Calculated properties

Compound & Symmetry & Case & Method & Remark & Result \\
\hline
Ge$_{4}$SSe$_{2}$Te & Pm & nanosheet, layer number N = 1 & r²SCAN+rVV10+SOC & - & E$_{form}$ -0.05 eV atom⁻¹ \\
hexagonal-diamond germanium & P6$_{3}$/mmc & - & MGGAC & - & computed largest E$_{g}$ near the Fermi energy 0.837 eV; computed HOMO-LUMO energy gap ΔE$_{HL}$ 0.837 eV \\
ZrSn$_{3}$S$_{7}$Te & P3m1 & neutral antisite Te on the Sn sublattice (site 3 of 3), 36-atom host supercell & r²SCAN+rVV10 & - & mean density of states in a window of roughly ±0.4 eV centred on E$_{F}$ 0.186 states/eV per atom \\
stannite copper manganese tin selenide & - & Sb atom occupying a Sn lattice site, 1 out of 4 & DFT-r2SCAN & - & substitutional energy 1.10 eV \\
Ta$_{4}$CoP & I422 & neutral P vacancy, 24-atom host supercell & DFT-r2SCAN & - & average outward displacement of the defect's nearest neighbors -0.039 Å; maximum atomic displacement in the host lattice 0.070 Å \\
MgTiCu$_{4}$In$_{2}$ & P4/mmm & Sc atom occupying a Ti lattice site, 1 out of 4 & PET-OMAD-S (machine-learned potential) & - & substitutional energy -0.73 eV \\
Nb$_{5}$Ir$_{4}$Rh & P4/mmm & - & optB88-vdW & doubtful: it includes the strain energy of another functional's geometry & E$_{form}$ -0.54 eV atom⁻¹ \\
stannite Cu$_{2}$CdSiTe$_{4}$ & I$\bar{4}$2m & - & DFT (LDA) & - & computed largest E$_{g}$ near the Fermi energy 0.340 eV; computed HOMO-LUMO energy gap ΔE$_{HL}$ 0.340 eV \\
Ca$_{2}$NI & P6$_{3}$/mmc & neutral N vacancy, 32-atom supercell, referenced to the pure elements & PET-OMat-S+D3(BJ) (machine-learned potential) & - & energy of formation 3.43 eV \\
Ba7BiSb2O2 & I4/mmm & - & DFT-PBEsol & - & mean density of states in a window of roughly ±0.4 eV centred on E$_{F}$ 0.484 states/eV per atom \\
RbMgSbBr$_{6}$ & P312 & (11$\bar{2}$0) surface, 3.5 Å thick film & DFT-r2SCAN & doubtful: the cell's symmetry or starting geometry may have kept it from a lower structure & γ$_{surf}$ 0.17 J/m2 \\
La$_{2}$Pd$_{2}$PAsO$_{2}$ & P4mm & - & PBEsol+DMFT & - & largest persistent d-electron local moment in the paramagnet 0.016 μ_B; largest unscreened (instantaneous) d-shell local moment 0.805 μ_B \\